First-principles data

| Formula | Symmetry | System | Functional | Remark | Result |
|---|---|---|---|---|---|
| B1 MgO | - | substitutional carbon on the oxygen site, net spin 3 μB at charge +1 and 2 μB at charge 0 | HISS | the carrier changes its orbital on the way; from an extrapolated curve; such barriers missed their lab check, and real ones can be far lower | classical capture barrier from the configuration-coordinate curves (electron capture at charge +1) 2.11 eV |
| θ-Al2O3 | No. 12 | vacant oxygen site, on the O site with 3 Al neighbours at a mean 1.79 Å, net spin 0 μB at charge 0 and 1 μB at charge -1 | HSE06 | such barriers missed their lab check, and real ones can be far lower | classical capture barrier from the configuration-coordinate curves (electron capture at charge 0) 0.27 eV |
| 4H-SiC | - | complex of a vacant carbon site and a silicon-on-carbon antisite, on the quasi-cubic site of C and the quasi-cubic site of C, net spin 0 μB at charge +2 and 1 μB at charge +1 | r2SCAN | from an extrapolated curve; such barriers missed their lab check, and real ones can be far lower | classical capture barrier from the configuration-coordinate curves (electron capture at charge +2) 1.43 eV |
| InGaZnO4 | No. 10 | complex of a vacant gallium site and substitutional tin on the gallium site, with its cations ordered, net spin 1 μB at charge -1 and 0 μB at charge -2 | HISS | one charge is never the lowest (negative U); such barriers missed their lab check, and real ones can be far lower | classical capture barrier from the configuration-coordinate curves (electron capture at charge -1) 0.10 eV; Marcus capture barrier (electron capture at charge -1) 0.15 eV; Marcus capture barrier (hole capture at charge -2) 0.06 eV |
| bixbyite In2O3 | - | oxygen–indium divacancy, on the In site with 6 O neighbours at a mean 2.19 Å, net spin 2 μB at charge +3 and 1 μB at charge +2 | HISS | the same atoms are lower as another defect; the host also self-traps holes; such barriers missed their lab check, and real ones can be far lower | classical capture barrier from the configuration-coordinate curves (hole capture at charge +2) 0.02 eV; Marcus capture barrier (hole capture at charge +2) 0.03 eV |
| α-quartz SiO2 | P3221 | Ag on Si's site, net spin 2 μB at charge +1 and 1 μB at charge 0 | HSE06 | the same atoms are lower as another defect; a real capture probably passes through an excited state; such barriers missed their lab check, and real ones can be far lower | classical capture barrier from the configuration-coordinate curves (hole capture at charge 0) 0.04 eV; Marcus capture barrier (hole capture at charge 0) 0.03 eV |
| anatase TiO2 | - | substitutional chromium on the titanium site, net spin 1 μB at charge +3 and 2 μB at charge +2 | HSE06 | the same atoms are lower as another defect; the spin is unsure; the carrier changes its orbital on the way; the host also self-traps holes; such barriers missed their lab check, and real ones can be far lower | classical capture barrier from the configuration-coordinate curves (hole capture at charge +2) 0.05 eV; Marcus capture barrier (hole capture at charge +2) 0.06 eV |
| rutile SnO2 | No. 136 | substitutional mercury on the tin site, net spin 1 μB at charge -1 and 0 μB at charge -2 | HSE06 | from an extrapolated curve; such barriers missed their lab check, and real ones can be far lower | classical capture barrier from the configuration-coordinate curves (hole capture at charge -2) 0.81 eV |
| hexagonal La2O3 | - | substitutional nitrogen on the oxygen site, net spin 0 μB at charge +1 and 1 μB at charge 0, in a metastable form at charge +1 | HISS | one charge is never the lowest (negative U); a lower electronic state was found; the carrier changes its orbital on the way; the host also self-traps holes; from an extrapolated curve; such barriers missed their lab check, and real ones can be far lower | classical capture barrier from the configuration-coordinate curves (hole capture at charge 0) 0.03 eV |
| HfO2 | Pca21 | C on O's site, on the O site with 4 Hf neighbours at a mean 2.18 Å, net spin 0 μB at charge +2 and 1 μB at charge +1, in a metastable form at charge +1 | HISS | it has rearranged away from the named sites; from an extrapolated curve; such barriers missed their lab check, and real ones can be far lower | classical capture barrier from the configuration-coordinate curves (electron capture at charge +2) 0.07 eV |
| zincblende InP | No. 216 | substitutional osmium on the indium site, net spin 0 μB at charge +1 and 1 μB at charge 0 | DD-r²SCAN | from an extrapolated curve; such barriers missed their lab check, and real ones can be far lower | classical capture barrier from the configuration-coordinate curves (electron capture at charge +1) 0.12 eV |
| β-Ga2O3 | - | complex of a vacant oxygen site and substitutional sulfur on the oxygen site, on the O site with 3 Ga neighbours at a mean 1.91 Å and the O site with 3 Ga neighbours at a mean 1.91 Å, net spin 0 μB at charge +2 and 1 μB at charge +1, in a metastable form at charge +2 | r2SCAN | one charge is never the lowest (negative U); one vibration describes it poorly; the host also self-traps holes; such barriers missed their lab check, and real ones can be far lower | classical capture barrier from the configuration-coordinate curves (hole capture at charge +1) 0.29 eV |
| c-Si | - | complex of an interstitial chlorine atom and a substitutional tin dopant, net spin 0 μB at charge +1 and 1 μB at charge 0 | HSE06 | the pair isn't bound at some charges; depends on the cell's size; from an extrapolated curve; such barriers missed their lab check, and real ones can be far lower | classical capture barrier from the configuration-coordinate curves (electron capture at charge +1) 0.01 eV |
| HfZrO4 | No. 7 | substitutional aluminum on the hafnium site, net spin 2 μB at charge +1 and 1 μB at charge 0 | r2SCAN | the same atoms are lower as another defect; one charge would lose its carrier to a band; the host also self-traps holes; from an extrapolated curve; such barriers missed their lab check, and real ones can be far lower | classical capture barrier from the configuration-coordinate curves (hole capture at charge 0) 0.32 eV; Marcus capture barrier (hole capture at charge 0) 0.33 eV |
| cubic diamond (C) | - | substitutional palladium dopant, net spin 0 μB at charge +2 and 1 μB at charge +1 | DD-r²SCAN | such barriers missed their lab check, and real ones can be far lower | classical capture barrier from the configuration-coordinate curves (hole capture at charge +1) 0.83 eV; Marcus capture barrier (hole capture at charge +1) 0.55 eV |
| beta-Si3N4 | No. 176 | complex of a silicon-on-nitrogen antisite and substitutional magnesium on the silicon site, on the N site with 3 Si neighbours at a mean 1.73 Å, net spin 1 μB at charge 0 and 0 μB at charge -1, in a metastable form at charge -1 | DD-r²SCAN | such barriers missed their lab check, and real ones can be far lower | classical capture barrier from the configuration-coordinate curves (electron capture at charge 0) 0.78 eV; Marcus capture barrier (electron capture at charge 0) 0.63 eV |